Relaxed structures from a DFT study of these cases:
- an O vacancy with added Cl near the interface of amorphous Al2O3 on amorphous SiO2
- an O vacancy near the interface of amorphous Al2O3 on amorphous SiO2

They can include metastable forms and reference structures, such as a clean host or a free molecule. Learned potentials proposed many of the starting structures, and made any amorphous part.

A periodic cell (Al52ClO147Si35, net moment 1 μB), relaxed in r2SCAN:
235
Lattice="11 0 0 0 11 0 0 0 24.3453" pbc="T T T"
Al 2.424 8.346 0.084
Al 5.332 0.987 0.197
Al 2.538 2.962 0.203
O 2.889 6.32 0.213
Si 7.148 7.4 0.266
O 1.122 1.962 0.411
Si 8.952 5.143 0.421
O 4.243 8.618 0.381
O 4.074 2.169 0.609
Al 6.047 4.787 0.593
O 2.482 10.222 0.611
Al 1.016 0.197 0.712
Al 10.572 2.819 0.823
O 9.431 1.588 1.074
O 7.706 4.337 1.163
O 6.092 6.515 1.184
Al 9.845 7.748 1.279
O 8.084 8.275 1.304
O 9.602 6.007 1.668
O 1.845 7.929 1.725
Al 3.924 9.902 1.676
O 5.159 0.162 1.789
O 2.675 3.841 1.802
Al 2.406 6.235 1.96
O 5.495 4.088 2.096
Al 4.176 3 2.261
O 0.002 3.61 2.348
O 0.696 10.843 2.439
Al 8.565 1.242 2.487
O 10.462 8.58 2.625
O 7.536 10.833 2.75
Al 5.454 6.77 2.905
O 5.737 8.49 2.892
Al 7.376 9.099 2.867
Al 1.24 9.155 2.883
Al 7.174 4.086 3.004
O 7.166 2.252 3.126
Al 10.375 5.16 3.051
O 1.252 5.566 3.15
O 3.725 6.418 3.175
O 3.087 9.829 3.217
Al 5.987 0.857 3.276
Al 1.533 3.697 3.291
O 4.516 2.003 3.672
O 8.836 4.251 3.74
Al 0.444 0.874 3.835
O 9.755 1.444 3.79
O 1.779 1.994 3.846
O 6.413 5.617 3.925
O 8.233 8.429 4.215
O 10.024 6.361 4.265
O 2.877 4.049 4.443
Al 10.103 8.126 4.388
O 0.936 8.558 4.525
Al 3.917 10.24 4.705
O 5.628 10.788 4.693
Al 2.994 5.769 4.754
Al 3.253 2.326 5.008
Al 9.443 2.634 5.071
O 10.97 3.539 5.202
O 0.494 0.032 5.395
Al 9.111 5.284 5.36
O 3.152 0.544 5.644
O 3.517 8.773 5.633
O 4.376 5.754 5.825
Al 6.191 5.942 5.763
Al 7.891 8.173 5.949
Al 1.812 8.338 5.975
Al 9.757 10.698 6.029
O 8.411 3.714 6.058
O 7.933 6.355 6.064
O 1.959 6.594 6.123
O 6.074 7.726 6.243
O 9.808 8.166 6.229
Al 6.431 0.02 6.306
O 9.607 1.46 6.437
O 7.937 10.007 6.543
Al 1.73 0.175 6.605
O 6.579 1.651 6.696
O 3.55 2.97 6.71
O 10.3 5.502 6.719
Al 10.997 3.949 6.909
Al 4.648 8.456 6.926
O 6.074 4.567 6.994
Al 7.155 3.185 7.131
Al 4.323 4.57 7.257
O 5.428 9.998 7.267
O 1.674 9.527 7.371
Al 9.812 6.917 7.617
O 1.317 1.491 7.682
O 1.54 4.24 7.654
Al 1.819 5.955 7.818
O 10.059 10.644 7.911
Al 10.514 1.391 8.131
Al 2.523 2.835 8.25
O 10.14 3.156 8.294
O 3.518 5.893 8.337
Al 8.557 9.872 8.34
O 8.596 8.124 8.366
O 0.456 6.97 8.489
O 3.923 8.691 8.58
O 8.769 5.76 8.816
O 7.387 3.355 8.943
O 4.24 3.656 8.994
Al 2.346 9.334 9.046
Al 5.566 9.593 9.012
O 7.187 10.457 9.225
Al 9.019 4.083 9.311
Al 7.724 7.051 9.432
O 4.922 0.102 9.727
O 6.185 7.957 9.684
Al 5.847 3.681 9.809
O 1.938 2.72 9.943
O 10.79 1.104 10.047
O 2.329 10.801 10.018
Al 3.704 5.319 10.127
O 1.75 5.411 10.195
Al 0.666 6.814 10.258
O 5.609 5.304 10.402
O 1.844 8.173 10.366
Al 6.546 0.661 10.457
Cl 9.619 9.58 10.689
Al 1.55 1.234 10.783
O 8.2 1.234 10.791
O 9.787 4.091 10.889
Si 9.611 0.589 11.058
O 5.859 2.396 11.062
Al 3.949 10.782 11.147
O 7.762 6.732 11.157
O 3.974 6.845 11.153
Al 5.83 6.967 11.247
Al 1.518 3.932 11.293
O 10.326 7.088 11.265
O 3.313 4.127 11.709
Si 2.893 7.942 11.668
O 3.641 9.289 11.939
O 5.789 10.878 11.91
O 3.058 0.969 12.085
O 0.907 2.32 12.175
O 7.566 3.925 12.158
Si 9.025 6.976 12.194
Si 9.142 4.221 12.373
O 10.095 0.64 12.592
Si 6.399 2.932 12.562
O 0.892 4.889 12.648
O 1.968 7.33 12.821
O 6.009 7.739 12.821
O 9.186 5.655 13.095
O 8.594 8.179 13.183
Si 10.748 1.964 13.291
O 5.302 3.832 13.338
Si 3.692 4.002 13.302
O 6.86 1.656 13.447
O 9.685 3.139 13.41
Si 6.094 0.211 13.467
Si 1.617 5.933 13.609
Si 3.237 1.081 13.717
Si 7.089 8.383 13.821
O 3.099 2.663 14.028
O 3.061 5.278 14.081
O 6.919 9.999 14.092
O 4.664 0.479 14.17
O 2.149 0.175 14.48
O 0.102 1.628 14.812
O 0.644 6.36 14.805
O 7.043 7.722 15.291
Si 1.058 0.598 15.604
Si 10.96 6.512 16.243
O 0.271 10.338 16.183
O 9.782 5.425 16.497
O 10.316 7.986 16.459
O 1.795 1.355 16.796
Si 6.855 7.844 16.885
O 1.127 6.307 17.329
O 5.38 7.292 17.253
Si 10.673 9.323 17.292
O 7.072 9.423 17.326
O 8.133 1.196 17.639
O 7.783 6.736 17.612
O 1.715 3.773 17.669
Si 8.825 5.525 17.813
O 3.183 8.324 17.938
O 8.17 4.023 18.014
Si 1.857 2.245 18.121
O 9.429 9.986 18.057
Si 7.945 10.593 18.102
Si 1.852 5.253 18.292
O 3.41 5.699 18.317
Si 4.207 7.122 18.317
O 0.687 8.963 18.482
Si 7.991 2.522 18.638
O 3.288 2 18.844
O 9.741 6.074 19.04
Si 2.187 8.991 19.016
O 0.725 1.763 19.197
O 2.604 10.515 19.239
O 6.508 2.283 19.282
O 7.265 10.757 19.576
O 1.103 5.218 19.738
Si 3.309 0.784 19.919
O 9.041 2.42 19.892
O 4.725 7.29 19.859
Si 6.32 0.938 20.193
O 4.809 0.406 20.252
Si 10.666 5.728 20.328
O 2.341 8.123 20.378
Si 0.769 1.405 20.796
O 9.711 4.692 21.111
Si 3.679 7.533 21.085
O 10.914 0.108 21.204
O 2.352 1.217 21.177
Si 9.562 3.123 21.274
O 10.999 6.814 21.441
O 0.059 2.594 21.623
O 6.631 1.293 21.706
O 3.407 6.196 21.936
O 4.328 8.637 22.067
O 9.952 8.979 22.147
O 8.536 2.829 22.482
Si 10.132 10.529 22.52
Si 0.031 7.873 22.651
O 8.692 0.215 22.776
Si 7.713 1.491 22.878
O 1.551 8.323 22.96
O 2.53 4.057 23.254
Si 3.463 5.358 23.314
Si 5.078 9.129 23.38
O 5.126 10.701 23.432
O 6.505 8.357 23.518
O 4.992 4.896 23.621
O 8.035 6.218 23.902
O 10.958 10.595 23.882
O 10.485 7.391 24.094
O 6.856 1.723 24.228
O 10.059 4.186 24.189

A periodic cell (Al52ClO147Si35, charge -1), relaxed in r2SCAN:
235
Lattice="11 0 0 0 11 0 0 0 24.3453" pbc="T T T"
Si 7.268 7.44 0.141
Al 2.507 8.644 0.072
Al 5.419 0.968 0.189
Al 2.639 2.948 0.172
O 3.083 6.19 0.326
O 4.324 8.66 0.269
O 1.178 1.999 0.39
Si 8.995 5.185 0.426
O 4.199 2.186 0.549
Al 6.07 4.957 0.672
O 2.623 10.338 0.698
Al 1.126 0.26 0.79
Al 10.648 2.86 0.855
O 9.528 1.617 1.135
O 7.736 4.404 1.148
O 6.273 6.647 1.13
O 8.231 8.426 1.088
Al 9.958 7.8 1.203
O 9.646 6.086 1.662
O 2.044 8.038 1.681
O 5.241 0.196 1.789
O 2.748 3.711 1.808
Al 4.274 9.709 1.83
Al 2.587 6.383 1.999
O 5.522 4.161 2.122
Al 4.288 2.976 2.216
O 0.053 3.625 2.404
Al 8.552 1.339 2.493
O 10.659 8.594 2.541
O 0.781 10.916 2.515
Al 7.465 9.177 2.608
O 5.739 8.676 2.655
O 7.578 10.897 2.755
Al 1.435 9.239 2.87
Al 7.165 4.172 3.047
Al 10.424 5.201 3.014
O 7.153 2.313 3.146
O 1.358 5.613 3.053
Al 1.644 3.741 3.222
Al 5.984 0.891 3.308
O 3.809 6.601 3.346
O 3.219 9.807 3.263
Al 5.55 7.096 3.554
O 4.503 2.029 3.683
O 8.849 4.389 3.684
O 8.38 8.349 3.834
Al 0.394 0.937 3.897
O 9.671 1.399 3.872
O 1.731 2.057 3.937
O 6.455 5.579 4.078
Al 10.28 8.071 4.235
O 10.181 6.333 4.33
O 2.896 4.111 4.467
O 1.075 8.577 4.481
O 5.565 10.82 4.689
Al 3.008 5.821 4.802
Al 3.911 10.205 4.825
Al 3.219 2.349 5.014
O 6.048 7.796 5.244
Al 9.369 2.438 5.273
Al 9.079 5.253 5.301
O 10.861 3.325 5.384
O 0.29 10.959 5.405
Al 7.895 8.29 5.538
O 3.041 0.52 5.659
O 3.584 8.715 5.74
O 4.352 5.89 5.947
O 9.823 8.582 5.927
O 8.286 3.653 6.008
Al 6.236 6.011 5.983
Al 1.877 8.329 5.985
O 7.933 10.064 6.012
O 8.055 6.532 6.109
O 1.875 6.575 6.112
Al 9.689 10.441 6.263
Al 6.433 10.937 6.261
Al 1.591 0.16 6.579
O 9.45 1.256 6.591
O 6.462 1.554 6.735
O 3.439 2.989 6.72
O 10.209 5.439 6.717
Al 4.868 8.085 6.899
Al 10.871 3.881 7.008
O 5.981 4.461 6.95
Al 7.041 3.091 7.12
O 5.641 9.703 7.188
Al 4.244 4.596 7.293
O 1.57 9.517 7.342
O 1.181 1.446 7.704
O 1.404 4.209 7.718
Al 9.526 6.714 7.694
Al 1.657 5.933 7.78
O 9.957 10.505 8.094
Al 10.388 1.311 8.209
Al 2.421 2.821 8.257
O 9.972 3.079 8.342
O 3.335 5.863 8.359
O 8.51 8.053 8.384
O 0.259 6.897 8.459
O 3.865 8.745 8.534
O 8.488 5.631 8.733
Al 8.64 9.691 8.872
O 7.228 3.243 8.955
O 4.114 3.634 8.995
Al 7.154 6.946 9.031
Al 2.305 9.337 8.991
Al 5.472 9.576 8.953
O 7.152 10.465 9.232
Al 8.829 4.018 9.335
O 4.856 0.129 9.648
Al 5.704 3.657 9.81
O 6.029 8.139 9.892
O 1.821 2.711 9.953
O 2.246 10.804 9.984
O 10.694 1.087 10.127
Al 3.572 5.332 10.123
O 1.619 5.413 10.239
Al 0.541 6.812 10.212
O 1.736 8.166 10.301
Al 6.453 0.661 10.419
O 5.475 5.307 10.351
Al 1.484 1.223 10.799
O 8.099 1.232 10.85
O 9.658 4.041 10.887
Cl 9.587 9.601 10.921
O 7.582 6.668 10.972
O 5.734 2.38 11.075
Al 3.87 10.766 11.072
Si 9.52 0.662 11.175
O 3.862 6.832 11.161
O 10.167 7.078 11.162
Al 1.41 3.932 11.299
Al 5.74 6.984 11.264
Si 2.777 7.942 11.617
O 3.211 4.112 11.704
O 3.511 9.296 11.906
O 5.676 10.861 11.865
O 2.979 0.961 12.039
Si 8.81 6.942 12.007
O 0.828 2.319 12.208
O 7.467 3.862 12.179
Si 9.028 4.223 12.371
Si 6.282 2.894 12.571
O 9.978 0.716 12.71
O 0.783 4.87 12.672
O 1.84 7.333 12.77
O 5.88 7.608 12.911
O 9.026 5.687 13.003
O 8.433 8.154 13.031
O 5.204 3.817 13.346
Si 3.596 3.996 13.291
Si 5.967 0.158 13.431
Si 10.688 2.041 13.361
O 6.727 1.608 13.453
O 9.622 3.214 13.461
Si 1.529 5.943 13.581
Si 3.134 1.066 13.671
Si 7.001 8.322 13.805
O 3.012 2.645 14.01
O 4.537 0.423 14.139
O 2.97 5.281 14.059
O 6.78 9.941 14.057
O 2.011 0.182 14.416
O 0.598 6.391 14.802
O 0.064 1.727 14.886
O 7.118 7.724 15.305
Si 1.007 0.629 15.607
O 0.192 10.387 16.189
Si 10.978 6.519 16.264
O 9.805 5.433 16.531
O 10.353 7.994 16.515
O 1.838 1.309 16.788
Si 6.91 7.848 16.895
O 5.435 7.282 17.243
O 1.171 6.279 17.315
Si 10.703 9.344 17.326
O 7.126 9.431 17.34
O 8.208 1.195 17.682
O 1.766 3.732 17.664
O 7.831 6.752 17.655
Si 8.871 5.54 17.86
O 3.243 8.302 17.923
Si 1.921 2.203 18.116
O 8.23 4.034 18.061
O 9.471 9.963 18.143
Si 7.995 10.591 18.14
Si 1.902 5.222 18.272
O 3.46 5.669 18.274
Si 4.259 7.092 18.305
O 0.78 9.024 18.467
Si 8.072 2.528 18.681
O 3.363 1.962 18.816
Si 2.274 8.979 19.018
O 9.803 6.093 19.074
O 0.807 1.707 19.204
O 6.593 2.295 19.326
O 2.743 10.479 19.289
O 7.312 10.753 19.607
O 1.157 5.185 19.72
O 4.775 7.231 19.845
Si 3.405 0.785 19.938
O 9.132 2.429 19.924
Si 6.415 0.956 20.249
O 4.899 0.462 20.322
Si 10.747 5.725 20.348
O 2.401 8.068 20.35
Si 0.869 1.416 20.82
O 9.778 4.706 21.14
Si 3.752 7.527 21.088
O 2.452 1.242 21.184
O 0.033 0.135 21.297
Si 9.663 3.132 21.307
O 0.14 6.809 21.442
O 0.185 2.646 21.599
O 6.791 1.303 21.741
O 3.507 6.238 22.006
O 4.416 8.715 21.952
O 10.105 8.972 22.184
O 8.696 2.784 22.541
Si 10.265 10.513 22.604
Si 0.206 7.869 22.652
O 8.816 0.173 22.848
Si 7.848 1.459 22.944
O 1.718 8.383 22.922
O 2.664 4.042 23.221
Si 5.178 9.156 23.283
Si 3.599 5.345 23.364
O 6.597 8.367 23.371
O 5.255 10.727 23.368
O 5.141 4.889 23.598
O 8.228 6.288 23.819
O 0.086 10.556 23.976
O 10.729 7.371 24.101
O 10.128 4.223 24.239
O 6.992 1.648 24.288

A periodic cell (Al52ClO147Si35, net moment 1 μB), relaxed in r2SCAN:
235
Lattice="11 0 0 0 11 0 0 0 24.3453" pbc="T T T"
Al 2.387 8.412 0.044
Al 5.343 1.006 0.137
Al 2.49 2.914 0.149
O 2.873 6.341 0.208
Si 7.119 7.427 0.24
O 1.038 1.952 0.357
Si 8.894 5.166 0.409
O 4.192 8.703 0.357
O 4.068 2.171 0.514
Al 5.991 4.825 0.583
O 2.387 10.295 0.591
Al 0.881 0.212 0.742
Al 10.511 2.817 0.831
O 7.643 4.356 1.132
O 9.428 1.546 1.152
O 6.06 6.553 1.171
Al 9.842 7.77 1.229
O 8.082 8.322 1.24
Al 3.839 10.006 1.615
O 5.13 0.199 1.743
O 9.53 6.048 1.651
O 1.858 8.002 1.694
O 2.622 3.708 1.776
Al 2.374 6.32 1.938
O 5.428 4.118 2.076
Al 4.16 2.962 2.186
O 10.914 3.552 2.386
Al 8.499 1.28 2.546
O 0.623 10.87 2.491
O 10.503 8.553 2.592
Al 7.398 9.111 2.82
O 7.487 10.853 2.774
Al 5.424 6.792 2.908
O 5.782 8.486 2.933
Al 1.251 9.195 2.87
Al 7.125 4.122 2.995
Al 10.311 5.152 2.991
O 1.179 5.546 2.963
O 7.081 2.284 3.102
Al 1.501 3.695 3.211
O 3.68 6.446 3.182
O 3.059 9.881 3.181
Al 5.921 0.874 3.263
O 4.411 2.004 3.637
O 8.757 4.376 3.688
Al 0.322 0.876 3.903
O 9.61 1.382 3.933
O 1.647 2.007 3.908
O 6.365 5.63 3.914
O 8.368 8.421 4.088
O 10.137 6.295 4.304
Al 10.178 8.021 4.324
O 2.762 4.081 4.438
O 0.966 8.552 4.504
Al 3.854 10.292 4.689
O 5.539 10.854 4.69
Al 3.02 5.77 4.781
Al 3.154 2.349 4.995
Al 9.41 2.448 5.337
Al 9.124 5.225 5.343
O 10.864 3.42 5.354
O 0.247 10.905 5.437
O 2.99 0.541 5.606
O 3.526 8.807 5.607
Al 6.219 5.957 5.745
O 4.4 5.734 5.819
Al 7.875 8.245 5.804
O 8.365 3.68 6.048
O 7.991 6.419 5.997
Al 1.839 8.336 5.971
O 1.984 6.599 6.136
O 6.087 7.749 6.128
O 7.955 10.075 6.119
O 9.837 8.384 6.168
Al 6.469 0.045 6.253
Al 9.678 10.486 6.402
Al 1.585 0.16 6.585
O 9.514 1.306 6.667
O 6.549 1.671 6.697
O 3.534 2.972 6.685
O 10.298 5.536 6.714
Al 4.692 8.499 6.872
Al 10.988 3.986 6.991
O 6.103 4.608 6.998
Al 7.128 3.193 7.168
Al 4.349 4.561 7.262
O 5.554 9.979 7.254
O 1.645 9.521 7.353
Al 9.82 6.962 7.613
O 1.263 1.488 7.677
O 1.554 4.251 7.672
Al 1.858 5.961 7.862
Al 2.521 2.821 8.243
O 10.075 10.571 8.154
Al 10.493 1.387 8.277
O 10.121 3.181 8.343
O 3.566 5.884 8.334
O 0.467 6.978 8.479
O 8.735 8.185 8.471
O 3.936 8.719 8.505
O 8.729 5.772 8.733
O 7.385 3.379 8.962
O 4.273 3.63 8.97
Al 2.369 9.352 9.024
Al 5.629 9.545 8.99
Al 8.892 9.797 9.174
Al 9.002 4.139 9.341
O 7.238 10.291 9.341
Al 7.743 7.061 9.396
O 6.165 7.869 9.6
O 4.972 0.073 9.688
Al 5.848 3.649 9.838
O 1.97 2.722 9.947
O 2.368 10.825 9.984
O 10.838 1.161 10.112
Al 3.738 5.324 10.127
O 1.786 5.428 10.156
Al 0.679 6.825 10.26
O 1.878 8.176 10.338
O 5.626 5.269 10.436
Al 6.563 0.594 10.455
O 8.201 1.165 10.6
Al 1.579 1.237 10.813
O 9.826 4.312 10.883
O 5.881 2.373 11.085
O 7.784 6.782 11.123
O 4 6.853 11.127
Cl 9.836 9.671 11.051
Al 3.977 10.794 11.107
Si 9.624 1.376 11.249
Al 5.859 6.945 11.228
Al 1.561 3.951 11.285
O 10.364 7.061 11.29
Si 2.926 7.956 11.643
O 3.358 4.14 11.691
O 3.676 9.302 11.895
O 5.789 10.871 11.914
O 3.084 0.972 12.062
O 0.973 2.359 12.229
O 7.67 3.836 12.172
Si 9.037 7.023 12.184
Si 9.218 4.276 12.402
Si 6.447 2.912 12.572
O 0.954 4.948 12.61
O 10.032 0.807 12.749
O 2.025 7.37 12.826
O 6.01 7.72 12.804
O 9.127 5.716 13.108
O 8.581 8.196 13.198
O 5.362 3.849 13.322
Si 3.75 4.017 13.284
Si 10.808 2.097 13.397
Si 6.093 0.195 13.473
O 6.881 1.628 13.457
O 9.868 3.375 13.559
Si 1.678 5.964 13.594
Si 3.252 1.094 13.696
Si 7.077 8.366 13.82
O 3.155 2.679 14.007
O 3.12 5.296 14.059
O 6.883 9.974 14.115
O 4.665 0.478 14.169
O 2.142 0.199 14.441
O 0.707 6.358 14.801
O 0.203 1.757 14.913
O 7.017 7.696 15.288
Si 1.1 0.617 15.612
O 0.255 10.37 16.144
Si 10.995 6.498 16.224
O 10.366 7.979 16.432
O 9.803 5.423 16.466
O 1.905 1.266 16.829
Si 6.857 7.818 16.881
Si 10.69 9.333 17.249
O 1.137 6.26 17.333
O 5.398 7.238 17.273
O 7.064 9.399 17.331
O 8.15 1.172 17.612
O 7.811 6.725 17.598
O 1.71 3.708 17.682
Si 8.848 5.508 17.781
O 3.186 8.265 17.91
O 8.198 4.003 17.976
O 9.433 9.957 18.026
Si 1.893 2.183 18.139
Si 7.954 10.572 18.083
Si 1.858 5.197 18.288
O 3.418 5.641 18.317
Si 4.207 7.069 18.314
O 0.714 9.004 18.439
Si 8.013 2.505 18.602
O 3.312 1.992 18.9
O 9.759 6.041 19.02
Si 2.208 8.971 18.978
O 0.757 1.65 19.193
O 6.525 2.273 19.239
O 2.686 10.473 19.221
O 7.297 10.756 19.568
O 1.11 5.169 19.736
Si 3.345 0.744 19.937
O 9.06 2.403 19.864
O 4.705 7.259 19.863
Si 6.348 0.942 20.17
O 4.849 0.386 20.268
Si 10.675 5.693 20.311
O 2.316 8.102 20.344
Si 0.795 1.351 20.805
O 9.71 4.671 21.106
Si 3.646 7.522 21.069
O 2.37 1.133 21.199
Si 9.606 3.094 21.24
O 10.907 0.104 21.293
O 0.013 6.786 21.417
O 0.123 2.607 21.558
O 6.655 1.351 21.672
O 3.354 6.197 21.93
O 4.281 8.639 22.05
O 9.922 8.934 22.127
O 8.642 2.75 22.486
Si 0.025 7.846 22.619
Si 10.079 10.473 22.552
O 8.626 0.136 22.778
Si 7.727 1.47 22.857
O 1.529 8.355 22.918
O 2.478 4.069 23.253
Si 3.418 5.365 23.309
Si 5.045 9.157 23.342
O 5.116 10.729 23.37
O 6.459 8.372 23.495
O 4.951 4.91 23.6
O 8.001 6.245 23.873
O 10.833 10.494 23.965
O 10.509 7.349 24.07
O 6.879 1.724 24.206
O 10.009 4.194 24.216

A periodic cell (Al52ClO147Si35, charge +1), relaxed in r2SCAN:
235
Lattice="11 0 0 0 11 0 0 0 24.3453" pbc="T T T"
Al 2.422 8.353 0.047
Al 5.393 0.983 0.14
Al 2.545 2.905 0.158
O 2.902 6.323 0.203
Si 7.158 7.404 0.282
O 1.101 1.937 0.39
Si 8.949 5.14 0.422
O 4.23 8.662 0.368
O 4.11 2.14 0.536
Al 6.044 4.799 0.585
O 2.428 10.252 0.6
Al 0.939 0.19 0.739
Al 10.566 2.794 0.848
O 9.486 1.526 1.185
O 7.7 4.338 1.158
O 6.089 6.525 1.194
Al 9.886 7.754 1.241
O 8.114 8.27 1.32
Al 3.879 9.984 1.607
O 9.618 6.019 1.653
O 1.857 7.946 1.694
O 5.184 0.165 1.755
O 2.682 3.712 1.792
Al 2.414 6.271 1.946
O 5.489 4.079 2.081
Al 4.214 2.935 2.197
O 10.974 3.538 2.402
O 0.683 10.826 2.491
Al 8.551 1.241 2.565
O 10.508 8.542 2.629
O 7.532 10.818 2.804
Al 5.456 6.744 2.925
Al 1.295 9.148 2.877
Al 7.436 9.075 2.89
Al 7.181 4.086 2.997
Al 10.367 5.136 3.017
O 1.239 5.523 3.039
O 5.834 8.43 3.017
O 7.14 2.247 3.132
Al 1.558 3.662 3.229
O 3.713 6.408 3.192
O 3.125 9.815 3.189
Al 5.975 0.835 3.277
O 4.478 1.965 3.648
O 8.813 4.338 3.705
Al 0.391 0.838 3.888
O 1.712 1.965 3.912
O 6.418 5.59 3.924
O 9.667 1.309 3.96
O 10.141 6.292 4.326
O 8.391 8.53 4.254
Al 10.213 8.02 4.355
O 2.81 4.03 4.47
O 1.021 8.496 4.511
Al 3.924 10.194 4.702
O 5.62 10.792 4.729
Al 3.018 5.736 4.793
Al 3.223 2.3 4.993
Al 9.162 5.171 5.349
Al 9.471 2.388 5.351
O 10.903 3.385 5.361
O 0.365 10.87 5.427
O 3.088 0.485 5.612
Al 6.248 5.915 5.742
O 3.554 8.744 5.665
O 4.439 5.679 5.788
O 8.024 6.352 6.002
Al 7.931 8.158 5.955
Al 1.851 8.274 6.006
O 8.411 3.603 6.066
O 2.007 6.547 6.207
O 6.127 7.688 6.248
O 9.936 8.444 6.19
Al 6.436 10.992 6.327
Al 9.876 10.408 6.398
Al 1.691 0.119 6.591
O 8.004 10.016 6.573
O 9.613 1.22 6.674
O 3.616 2.896 6.699
O 10.31 5.484 6.744
O 6.61 1.598 6.776
Al 0.043 3.947 6.992
O 6.145 4.566 7.012
Al 4.685 8.398 6.961
Al 7.161 3.148 7.177
Al 4.384 4.524 7.23
O 5.519 9.923 7.318
O 1.621 9.487 7.377
O 1.633 4.19 7.611
O 1.297 1.421 7.694
Al 9.857 6.837 7.739
Al 1.901 5.896 7.985
Al 2.563 2.761 8.22
Al 10.524 1.341 8.31
O 3.682 5.887 8.281
O 8.558 8.058 8.282
O 10.04 10.506 8.258
O 10.172 3.147 8.367
Al 8.455 9.802 8.431
O 0.458 6.909 8.574
O 3.862 8.729 8.565
O 8.729 5.708 8.794
O 7.425 3.292 8.979
O 4.308 3.61 8.997
Al 2.285 9.319 9.08
Al 5.489 9.545 9.074
Al 7.604 6.973 9.313
Al 9.021 4.067 9.368
O 6.049 7.822 9.549
O 7.159 10.181 9.454
O 4.995 0.196 9.699
O 1.978 2.688 9.915
Al 5.893 3.617 9.851
O 1.871 5.368 9.895
Al 3.815 5.288 10.046
O 2.347 10.838 9.976
O 10.814 1.218 10.172
O 5.683 5.253 10.414
Al 0.673 6.716 10.423
O 1.856 8.116 10.416
Al 6.598 0.582 10.538
O 8.305 0.913 10.704
Al 1.563 1.247 10.838
O 9.694 4.216 10.979
O 10.186 7.426 10.996
Al 1.592 4.011 11.142
O 7.692 6.821 11.054
Al 3.954 10.879 11.072
O 6.081 2.445 11.175
O 3.971 6.754 11.157
Al 5.819 6.946 11.228
Si 9.732 0.769 11.33
O 3.323 4.127 11.649
Si 3.004 7.972 11.624
O 3.884 9.262 11.605
Si 8.957 7.265 12.005
Cl 10.763 10.099 11.966
O 5.726 10.982 11.974
O 2.98 0.935 12.094
O 0.979 5.553 12.086
O 0.978 2.568 12.212
Si 9.223 4.507 12.521
O 7.737 3.908 12.637
O 9.672 1.575 12.708
Si 6.46 2.983 12.725
O 5.953 7.708 12.812
O 8.451 8.48 12.94
O 9.172 6.031 12.996
O 2.227 7.632 12.99
Si 3.67 4.011 13.249
O 5.282 3.93 13.318
Si 10.832 2.444 13.413
Si 1.635 6.184 13.465
Si 5.981 0.24 13.554
O 6.736 1.679 13.637
O 10.229 3.9 13.622
Si 3.151 1.081 13.734
Si 7.025 8.43 13.773
O 3.119 2.674 13.999
O 2.883 5.243 13.95
O 4.527 0.42 14.221
O 6.76 10 14.162
O 2.003 0.227 14.449
O 0.563 6.425 14.615
O 0.128 1.849 14.863
O 7.144 7.709 15.213
Si 0.97 0.688 15.614
Si 10.97 6.54 16.115
O 0.106 10.459 16.143
O 9.805 5.45 16.396
O 10.358 8.021 16.373
O 1.788 1.327 16.821
Si 6.913 7.841 16.812
O 1.19 6.29 17.129
O 5.428 7.319 17.184
Si 10.679 9.345 17.248
O 7.133 9.419 17.255
O 7.812 6.714 17.543
O 8.216 1.166 17.609
O 1.744 3.775 17.623
Si 8.872 5.519 17.735
O 8.256 4.002 17.949
O 3.274 8.39 17.919
Si 1.881 2.259 18.122
O 9.455 9.914 18.113
Si 7.989 10.569 18.078
Si 1.893 5.286 18.169
O 3.447 5.737 18.191
Si 4.262 7.147 18.26
O 0.774 8.982 18.359
Si 8.057 2.507 18.589
O 3.322 2.018 18.82
O 9.791 6.094 18.947
Si 2.241 9.022 18.982
O 0.766 1.8 19.225
O 6.563 2.277 19.213
O 2.599 10.548 19.275
O 7.28 10.744 19.535
O 1.16 5.313 19.624
O 4.75 7.25 19.821
Si 3.346 0.816 19.912
O 9.085 2.408 19.862
Si 6.354 0.944 20.137
O 4.845 0.413 20.207
Si 10.715 5.763 20.239
O 2.377 8.127 20.331
Si 0.831 1.429 20.822
O 9.786 4.7 21.016
Si 3.702 7.509 21.043
O 2.423 1.285 21.185
Si 9.599 3.142 21.228
O 0.042 0.1 21.266
O 0.018 6.838 21.376
O 0.073 2.595 21.64
O 6.654 1.314 21.653
O 3.4 6.184 21.913
O 4.361 8.594 22.049
O 9.954 8.988 22.113
O 8.541 2.893 22.425
Si 10.161 10.527 22.518
Si 0.037 7.877 22.602
O 8.75 0.283 22.706
Si 7.743 1.534 22.807
O 1.554 8.337 22.924
O 2.529 4.053 23.256
Si 3.464 5.354 23.297
Si 5.089 9.125 23.356
O 5.136 10.7 23.39
O 6.52 8.373 23.547
O 4.995 4.904 23.61
O 8.036 6.222 23.909
O 10.884 10.519 23.947
O 10.498 7.379 24.049
O 6.913 1.725 24.182
O 10.051 4.157 24.221
